formula & case & method & remark & result \\
\hline
clean (110) surface of tungsten & Si atom (bonded to N and 3 C) of intact adsorbed SiMe3(NMe2), surface concentration Γ = 0.88 nm⁻² & r2SCAN+rVV10 & - & bond length Si-N 1.83 Å; shortest bond length Si-C 1.86 Å; longest bond length Si-C 1.88 Å; height above the adsorbate-free surface's top heavy atom 3.5 Å \\
hydroxylated α-Al2O3(0001), with 15.3 bridging OH per nm² & reaction O-H* + O-ZnEt* → (O)2Zn* + C2H6 (later ligand exchange; following O-H* + ZnEt2 → O-ZnEt* + C2H6; the grafted Zn is bonded to one O and two OH of the surface), 1.37 nm² cell & transition-state theory on ωB97M-V//r2SCAN+rVV10 & r2SCAN+rVV10 missed its lab check on barriers & log10 of the rate constant of crossing the barrier in s⁻¹ (100 °C) -5.9; log10 of the rate constant of crossing the barrier in s⁻¹ (200 °C) -2.0; log10 of the rate constant of crossing the barrier in s⁻¹ (300 °C) 0.6; log10 of the rate constant of crossing the barrier in s⁻¹ (400 °C) 2.4 \\
the reaction SiH2Cl* → SiH2* + Cl* on Si-terminated HfSi(210) (axes b < c < a) & - & r2SCAN+rVV10//rev-vdW-DF2 & not checked against measurements & reaction energy (each species adsorbed separately) -0.45 eV \\
a single Rh adatom on Cu(110) & - & r2SCAN+rVV10 & this method missed its lab check on metal adatoms & adsorption energy from the free atom (negative if bound) -4.606 eV \\
reaction Ir(C2H4)(Cp)* → Ir(Cp)* + C2H4* on Al/Ir-terminated IrAl(110) & - & rev-vdW-DF2 & this method puts whole depositions too far uphill & reaction energy (each species adsorbed separately) -0.39 eV \\
the gas-phase reaction P(OMe)3 + NH3 → P(NH2)(OMe)2 + MeOH & - & transition-state theory on PBE0-D3(BJ) & not checked against measurements; the barrier from the reactants' complex may be much higher & log10 of the rate per molecule in s⁻¹ under 100 Pa of the co-reactant (200 °C) -18.7; log10 of the rate per molecule in s⁻¹ under 100 Pa of the co-reactant (300 °C) -15.1; log10 of the rate per molecule in s⁻¹ under 100 Pa of the co-reactant (400 °C) -12.5 \\
RhO(CH$_2$CHCH$_2$)(ads) → RhO(ads) + CH$_2$CHCH$_2$(ads) on Rh(111) & - & harmonic transition-state theory on optB88-vdW//rev-vdW-DF2 & the same calculation in rev-vdW-DF2 missed its lab check on barriers & log10 of the forward rate constant in s⁻¹ (200 °C) 6.0; log10 of the forward rate constant in s⁻¹ (300 °C) 7.1; log10 of the forward rate constant in s⁻¹ (400 °C) 7.9; log10 of the backward rate constant in s⁻¹ (300 °C, per site at unit coverages) 10.7 \\
dehydrated amorphous SiO$_2$ surface exposing strained silicon atoms and bearing 1.4 free OH groups per square nanometer & surface Si atom (bonded to 3 O, and to C of the adsorbate; 1.4 Å below the adsorbate-free surface's top heavy atom) beside reacted GaMe3 (split into C2H6Ga (on O) and CH3 (on Si)), surface concentration Γ = 0.69 nm⁻² & HSE06 ΔSCF on r2SCAN+rVV10 geometries & its lab check passed, but had no case like this; one small patch, and a learned potential made the glass; the surface is metastable, as it has a lower form; other products may be lower & core-level Si 2p3/2 binding energy (from the vacuum level of the adsorbate-free surface, calibrated to one measured line) 108.33 eV; core-level Si 2p3/2 binding-energy shift (relative to the substrate's own line) -0.52 eV \\
gas-phase reaction ZnH(NHtBu) → ZnH + NHtBu & - & CCSD(T)//PBE0-D3(BJ) & not checked against measurements & bond dissociation enthalpy at 298 K 352.1 kJ/mol \\
CoCp(CO)2 adsorbed on bare Ge(100), with buckled dimers (p(2×2)) & adsorbed as the whole molecule, 0.78 per square nanometre & rev-vdW-DF2//r2SCAN+rVV10 & the same calculation in r2SCAN+rVV10 missed its lab check & adsorption energy (negative if bound) -1.02 eV \\
gaseous hmds⁺ & singlet, rearranged, cation of: bis(trimethylsilyl)aminyl radical & ωB97X-D3(BJ) & - & shortest C-H distance 1.098 Å; shortest Si-C distance 1.833 Å; shortest Si-N distance 1.644 Å \\
4-atom copper cluster on oxygen-covered Mo(110) (1/2 monolayer, three-fold hollows, 2×1) & before reaction with the surface & GGA-PBEsol & the same calculation in r2SCAN+rVV10 missed its lab check; a larger cell may hold a lower, longer shape & energy of the heaped or upright form less the flat-lying form 0.61 eV \\